DFT results

ReK2I6 [P21/c] by r2SCAN meta-GGA -> energy of formation -0.82 eV/atom